formula	space group	system	theory	remark	result
InCuGa$_2$O$_4$	P$\bar{6}$m2, No. 187	-	PBEsol	-	a 2.985 Å; c 12.25 Å; theoretical density 6.705 g cm⁻³; average nearest-neighbor distance 1.973 Å; shortest O–neighbor distance in the first coordination shell 1.843 Å; longest O–neighbour distance in the first coordination sphere 2.256 Å
Ga5ScN6	Cm	-	PBEsol	-	electron effective mass m* 0.21 m_0
ordered Cd$_{0.375}$Zn$_{0.625}$S	P3m1, No. 156	-	Stillinger-Weber (force field)	-	average volume per atom 22 A^3/atom
TiAg$_2$	I4/mmm, No. 139	at p = 9 GPa	PBEsol	-	a 2.758 Å; c 12.20 Å; theoretical density 9.436 g cm⁻³; average nearest-neighbor distance 2.758 Å; ⟨d$_{NN}$⟩ (Ti site, 12-fold coordination) 2.790 Å
ZnTlScO$_4$	R3m, No. 160	-	PBE	-	average volume per atom 14 A^3/atom
In$_2$Ga$_3$AlN$_6$	Cm, No. 8	+3% (001) biaxial strain	revTPSS	-	calculated smallest direct gap 0.864 eV
Li2TaNbO6	R3	at 6 GPa	PBEsol	doubtful: the result may have an error that comes from the set-up or the analysis	electron effective mass m* 1.35 m_0
ZrSn$_2$PtSe$_8$	C2/m, No. 12	shear strain of +4.5% between the [001] and [010] directions	PBEsol	doubtful: the gap is so narrow that the bands may be crossed or inverted	calculated energy band gap 0.0 eV
SnSi3	P3m1	on the lattice of GeSi3	PBEsol	-	near-Fermi-level density of states (DOS, window half-width ≈ 0.2 eV) 0.127 states/eV per atom
CrVBi2	P-3m1	-0.8% biaxial strain in the (0001) plane	PBE	-	near-Fermi-level density of states (DOS, window half-width ≈ 0.2 eV) 0.820 states/eV per atom; degree of spin polarisation around E$_F$ 53.14 %; maximum atom-resolved spin moment 3.003 μB
Pb$_2$HfTiO$_6$	P4/mmm, No. 123	-	LDA	-	hole effective mass (harmonic mean over directions) 0.452 m_0
CdZnSi2O6	R3	-	PBEsol	doubtful	c 14.50 Å
ordered GaTe$_{0.5}$S$_{0.5}$	R$\bar{3}$m, No. 166	-	PET-OMat-S (machine-learned potential)	-	elastic stiffness c11 66.83 GPa; elastic stiffness c12 42.19 GPa; elastic stiffness c13 43.68 GPa; elastic stiffness c33 68.87 GPa; elastic stiffness c44 9.95 GPa
AlN	-	-	PET-OMat-S (machine-learned potential)	-	energy relative to zinc blende -21.43 meV per atom
Y$_2$Mn$_2$AlSb	Amm2, No. 38	-	RPBE	-	net magnetic moment μ 1.0 Bohr magnetons per atom
BaZnGeSb$_2$	P$\bar{6}$m2, No. 187	-	LDA	-	calculated energy band gap 0.0 eV